First-principles data

Within rev-vdW-DF2, Si3H8* → SiH3SiH2* + SiH3* on Si-terminated NbSi2(10-12) (remark: not checked against measurements) is found to have a surface reaction energy ΔE, each adsorbate in its own cell of -0.98 eV.
the decomposition of adsorbed Mo(acac)2 to adsorbed Mo(CH3C(O)CHC(CH2)O)(acac) and adsorbed atomic hydrogen on Mo(321) (acac: acetylacetonate) was studied in optB88-vdW//rev-vdW-DF2 (remark: this method puts whole depositions too far uphill), where its surface reaction energy ΔE, each adsorbate in its own cell equals -0.78 eV.
the reaction Mo(NH2)Br4* → Mo(HBr)(NH)Br3* on Mo/N-terminated β-Mo2N(001) was studied in r2SCAN+rVV10//rev-vdW-DF2 (remark: this method puts whole depositions too far uphill; may include the slab's own magnetism), where its surface reaction energy ΔE, each adsorbate in its own cell equals 1.79 eV.
Within rev-vdW-DF2, the surface reaction Rh(CH3CH(CH2)CH3)(PF3)2(ads) + H(ads) → Rh(PF3)2(ads) + CH3CH(CH3)CH3(ads) on Al/Rh-terminated RhAl(110) (remark: this method puts whole depositions too far uphill) is found to have a surface reaction energy ΔE, each adsorbate in its own cell of -0.83 eV.